Computed values

Within MACE-MPA-0 (machine-learned potential), rock-salt GaTe (space group Fm-3m) (uniaxial [001] strain of +1.5%, laterally clamped) is found to have a strain energy E_s of 1.484 meV atom⁻¹ and a uniaxial stress σ (positive in tension) of 1.172 GPa. Within r²SCAN, AlGa2N2P (space group P3m1) (under 20 GPa pressure) is found to have a relative volume change of -10.89 %.